Computed values

crystal	functional	result
tetragonal Ba<sub>2</sub>CaWO<sub>6</sub>(101)/trigonal CaI<sub>2</sub>(0001)	r²SCAN+rVV10	work of separation per unit area 0.281 J/m²; shortest nearest-neighbor distance across the interface 3.27 Å; interface dipole Δ -0.194 eV
orthorhombic SrN<sub>6</sub>(011)/cubic InP(110)	r²SCAN+rVV10	work of separation per unit area 0.619 J/m²; shortest nearest-neighbor distance across the interface 2.35 Å; interface dipole Δ -0.446 eV
P42/mnm SnO2(110) on P4mm BaTiO3(110), fit 2	r²SCAN+rVV10	work of separation per unit area 1.59 J/m²; shortest nearest-neighbor distance across the interface 2.02 Å; interface dipole Δ 1.47 eV
tetragonal CaO<sub>2</sub>(001)/orthorhombic Sr<sub>2</sub>Ge(100)	r²SCAN+rVV10	work of separation per unit area 3.03 J/m²; shortest nearest-neighbor distance across the interface 1.80 Å; interface dipole Δ 0.888 eV
face-centered cubic Al(111)/tetragonal Ta<sub>2</sub>Se(001)	r²SCAN+rVV10	work of separation per unit area 0.578 J/m²; shortest nearest-neighbor distance across the interface 2.90 Å; contact potential difference Φ(Al) − Φ(Ta<sub>2</sub>Se) 0.351 eV
P63/mmc Os(10-10) on I4/m Ti5Se4(110)	r²SCAN+rVV10	work of separation per unit area 2.56 J/m²; shortest nearest-neighbor distance across the interface 2.39 Å; contact potential difference Φ(Os) − Φ(Ti<sub>5</sub>Se<sub>4</sub>) 1.55 eV
orthorhombic InI(010)/cubic Ge(111)	r²SCAN+rVV10	work of separation per unit area 0.691 J/m²; shortest nearest-neighbor distance across the interface 2.72 Å; interface dipole Δ -0.948 eV
tetragonal BaCu<sub>2</sub>O<sub>2</sub>(001)/tetragonal ThOS(001)	r²SCAN+rVV10	work of separation per unit area 0.963 J/m²; shortest nearest-neighbor distance across the interface 2.16 Å; interface dipole Δ -1.45 eV
tetragonal Ba<sub>2</sub>ZrO<sub>4</sub>(001)/cubic AlAs(110)	r²SCAN+rVV10	work of separation per unit area 0.779 J/m²; shortest nearest-neighbor distance across the interface 1.73 Å; interface dipole Δ -2.59 eV
Fm-3m SrTe(100) on Pm-3m SrZrO3(100)	r²SCAN+rVV10	work of separation per unit area 0.762 J/m²; shortest nearest-neighbor distance across the interface 2.57 Å; interface dipole Δ 0.650 eV
P63/mmc CuAlO2(11-20) on R-3 MnTiO3(01-12)	r²SCAN+rVV10	work of separation per unit area 1.78 J/m²; shortest nearest-neighbor distance across the interface 1.78 Å; interface dipole Δ 0.0681 eV
W(110) on Ta-ended Ta2N(10−11) (ε-Fe2N structure)	r²SCAN+rVV10	interface separation energy 5.07 J/m²; metal–substrate work of adhesion W<sub>a</sub> (not exceeding 2σ_metal) 5.07 J/m²; contact angle (CA) 72.8 °; interlayer distance at the interface 1.92 Å